DFT results

compound; symmetry; system; method; remark; surface energy [J/m2]
AgSnSb; F-43m; (110) surface, 7.1 Å film; LAK; doubtful: it includes the strain energy of another functional's geometry; 0.3
(100)-oriented tetragonal Rh3Ru surface; I4/mmm, no. 139; 5.7 Å slab; PET-OMat-S (machine-learned potential); -; 2.6
(100)-oriented tetragonal CdK2GeSe4 surface; I-4, no. 82; 11.3 Å slab; PET-OMat-S (machine-learned potential); -; 0.2
(010)-oriented orthorhombic Sc4CP2 surface; Pbam, no. 55; 10.3 Å slab; DFT-r2SCAN; -; 1.7
(100)-oriented orthorhombic Bi2ZnBa2 surface; Cmc21, no. 36; 9.7 Å slab; HISS; doubtful: it includes the strain energy of another functional's geometry; 0.6
Au4Sn2Bi3; C2/m; (110) surface, 7.9 Å film; DFT-PBEsol; -; 0.5
(010)-oriented orthorhombic ZrSc4N5 surface; Immm, no. 71; 4.5 Å slab; HSE12s; doubtful: it includes the strain energy of another functional's geometry; 1.5
(100)-oriented tetragonal SnMg2SrSi surface; I4mm, no. 107; 6.9 Å slab; r2SCAN+D3(BJ)-ATM+SOC; -; 1.0
(110)-oriented cubic Fe2TiSi surface; Fm-3m, no. 225; 4.0 Å slab; DFT-PBEsol; doubtful; 2.7
MgHf2S4; C2/m; (001) surface, 5.5 Å film; DFT-PBEsol; -; 1.7
(11-20)-oriented trigonal In2Zn2YLa surface; P-3m1, no. 164; 7.0 Å slab; DFT-HSE06; doubtful: it includes the strain energy of another functional's geometry; 1.2
(100)-oriented monoclinic InAg4Au surface; C2/m, no. 12; 17.3 Å slab; r2SCAN-L; doubtful: it includes the strain energy of another functional's geometry; 0.8
(11-20)-oriented rhombohedral Al3Cu2Ag3 surface; R3m, no. 160; 5.7 Å slab; HSE12s; doubtful: it includes the strain energy of another functional's geometry; 1.0
(100)-oriented tetragonal AgAu2Mg2 surface; P4/mbm, no. 127; 11.2 Å slab; DFT-r2SCAN; -; 1.1
(11-20)-oriented trigonal Au4Y2Mg3 surface; P-3m1, no. 164; 9.5 Å slab; DFT-HSE06; doubtful: it includes the strain energy of another functional's geometry; 1.0
(0001)-oriented rhombohedral GaAg2Ca4 surface; R-3m, no. 166; 8.3 Å slab; DFT-HSE06; doubtful: it includes the strain energy of another functional's geometry; 0.4
IrRh3; I4/mmm; (100) surface, 5.7 Å film; DFT (LDA); doubtful: it includes the strain energy of another functional's geometry; 3.1
TlMnCl3; Pnma; (001) surface, 14.4 Å film; SevenNet-l3i5 (machine-learned potential); -; 0.1
(100)-oriented orthorhombic V5Si surface; Cmmm, no. 65; 8.1 Å slab; DFT-r2SCAN; -; 2.6
(110)-oriented cubic ZnCoY2 surface; Fm-3m, no. 225; 7.2 Å slab; MACE-MPA-0 (machine-learned potential); -; 1.0
(001)-oriented tetragonal AgBa2O4 surface; I4/mmm, no. 139; 12.9 Å slab; MS-PBEl; doubtful: it includes the strain energy of another functional's geometry; 0.4
Ag6ZnGa5; C2/m; (010) surface, 8.7 Å film; DFT-PBEsol; -; 0.8
(110)-oriented tetragonal Al3NiRu2 surface; P4/mmm, no. 123; 4.2 Å slab; DFT-PBEsol; -; 2.4
(100)-oriented monoclinic Sn2Pd3Au2 surface; C2/m, no. 12; 9.0 Å slab; r2SCAN+SOC; doubtful: it includes the strain energy of another functional's geometry; 1.2